Calculated properties

a mean-field microkinetic model on r²SCAN+rVV10//rev-vdW-DF2 (worse than guessing on published processes) gives thermal ALD of Ir on Ir(100) using Ir(EtCp)(COD) and O2 (doses: 10 Pa for 2 s then 100 Pa for 10 s, with 5 s purges, cod: 1,5-cyclooctadiene) (remark: this model missed its lab check; the model has no sink for the precursor's carbon, so any that stays limits growth; no growth of Ir, with solid IrO2 favoured; that may be false, as this functional puts deposition too far uphill) a net growth per cycle (GPC) of Ir at 100 °C of 0.00 atoms/nm² and a net growth per cycle (GPC) of Ir at 200 °C of 0.00 atoms/nm².